Simulation summary

## La$_{5}$P$_{4}$O [#79]
r2SCAN+rVV10 results
average volume per atom: 25.8 Å³/atom

## Sc$_{2}$Cr$_{4}$Si$_{3}$C$_{3}$ [#15]
r2SCAN results
Sc 3d orbital occupancy per atom: 1.9
occupied Sc 3d band center relative to the Fermi level: -3.04 eV
Cr 3d orbital occupancy per atom: 5.1
occupied Cr 3d band center relative to the Fermi level: -2.69 eV
Si 3p orbital occupancy per atom: 2.9
C 2p orbital occupancy per atom: 3.2

## Ca$_{4}$Rh [#141]
r2SCAN results
λ$_{dip}$ (reflectance): 490 nm
reflectance R(λ$_{dip}$): 44 %

## Eu$_{2}$Cu(SO$_{4}$)$_{2}$(TeO$_{3}$)$_{2}$ [#2]
r2SCAN results
magnitude of m$_{s}$(Eu) with SOC: 6.05 Bohr magnetons
magnitude of m$_{s}$(Cu) with SOC: 0.51 Bohr magnetons
total spin magnetic moment with spin-orbit coupling: 12.95 μB per formula unit

## V$_{6}$P$_{2}$N [#12]
r2SCAN results
average volume per atom: 11.8 Å³/atom

## Y$_{3}$RuGa$_{3}$ [#12]
r2SCAN results
remark: metallic, and in good metals electrons carry most of the heat
ratio of bulk modulus to shear modulus: 2.33
longitudinal wave velocity: 4.53 km s⁻¹
transverse sound velocity: 2.37 km s⁻¹
mean sound speed: 2.65 km s⁻¹
Debye temperature θ$_{D}$: 282 K
minimum lattice thermal conductivity κ$_{min}$: 0.66 W/(m·K)

## C$_{10}$H$_{10}$F$_{4}$N$_{3}$NbO [#9]
r2SCAN+rVV10 results
mean Bader atomic volume of niobium: 8.9 Å3
mean Bader atomic volume of carbon: 9.9 Å3
mean Bader atomic volume of oxygen: 16.2 Å3
mean Bader atomic volume of nitrogen: 13.9 Å3
mean Bader atomic volume of hydrogen: 5.1 Å3
mean Bader atomic volume of fluorine: 16.1 Å3

## SrPt$_{5}$Ga$_{3}$ [#63]
r2SCAN results
formation energy per atom: -0.75 eV per atom

## TiSnO$_{3}$ [#87]
r2SCAN+rVV10 results
conduction-band effective mass parallel to the ab plane: 2.3 m_e
electron mass parallel to the c-axis: 0.60 m_e

## Cs2PtCl4 [P4/mmm]
r2SCAN+rVV10 results
calculated E$_{g}$^dir: 2.35 eV
calculated E$_{gap}$ with SO coupling: 2.05 eV

## SrMg$_{2}$Al$_{2}$N$_{4}$ [#8]
r2SCAN results
mean Bader atomic volume of strontium: 16.3 Å3
mean Bader atomic volume of magnesium: 5.1 Å3
mean Bader atomic volume of aluminum: 4.0 Å3
mean Bader atomic volume of nitrogen: 19.1 Å3

## Al2Te3 [R3]
r2SCAN+rVV10 results
energy spacing of the two uppermost valence bands: 0.00 eV

## Ag$_{6}$Sn$_{5}$ [#15]
r2SCAN results
mean Bader atomic volume of silver: 19.7 Å3
mean Bader atomic volume of tin: 25.6 Å3

## ThPoSe [#62]
r2SCAN+rVV10 results
mean net atomic charge of Th from Bader analysis: 2.07 e
mean net atomic charge of Po from Bader analysis: -0.92 e
mean net atomic charge of Se from Bader analysis: -1.16 e

## AuSi$_{2}$As$_{4}$ [#121]
r2SCAN results
D(E$_{F}$) with spin-orbit interaction: 0.41 per eV per atom

## Cs$_{2}$I$_{4}$O$_{11}$ [#14]
r2SCAN results
r²SCAN energy gap without spin-orbit interaction: 3.50 eV